Computed values

Compound; Case; Functional; Remark; Result
surface-hydroxylated m-HfO₂(1̄11) (2.3 OH_t and 2.3 OH_br per nm²); "C atom (bonded to 3 H and In; one of 2 alike) of intact adsorbed InMe3, surface concentration Γ = 0.76 nm⁻²"; r2SCAN on r2SCAN+rVV10 geometries; -; "ground-state q_Bader(C) -0.38 e; net Bader charge of the core-ionized carbon atom, core-hole charge included -1.19 e; number of electrons gained by the adsorbate on core-hole formation from Bader analysis, which overestimates the charge transfer 0.15; initial-state C 1s CLS range over like atoms (max − min) 0.16 eV"
Mo(110)-(2×1) with 0.5 ML of O in threefold hollow sites; C atom (bonded to 2 C and S) of intact adsorbed PhSH, surface concentration Γ = 0.89 nm⁻²; r2SCAN on r2SCAN+rVV10 geometries; -; "ground-state q_Bader(C) -0.26 e; net Bader charge of the core-ionized carbon atom, core-hole charge included -1.25 e; number of electrons gained by the adsorbate on core-hole formation from Bader analysis, which overestimates the charge transfer 0.66"
OH- and H-passivated Si(100)-2×1 (one of each per dimer, OH lining one side of the row and H the other); "C atom (in C5H8O2; bonded to 2 C and O) of reacted acetylacetone (enol) (inserted into a surface Si-Si bond), surface concentration Γ = 0.85 nm⁻²"; r2SCAN on r2SCAN+rVV10 geometries; other products may be lower; "ground-state q_Bader(C) 0.27 e; net Bader charge of the core-ionized carbon atom, core-hole charge included -0.63 e; number of electrons gained by the adsorbate on core-hole formation from Bader analysis, which overestimates the charge transfer 0.23"
bare Ru(0001); "C atom (bonded to H, C and N, and to Ru of the surface; one of 2 alike) of intact adsorbed 1,3-dimethylimidazol-2-ylidene, coverage 0.99 per nm²"; r2SCAN on r2SCAN+rVV10 geometries; -; "ground-state q_Bader(C) 0.22 e; net Bader charge of the core-ionized carbon atom, core-hole charge included -0.81 e; number of electrons gained by the adsorbate on core-hole formation from Bader analysis, which overestimates the charge transfer 0.87"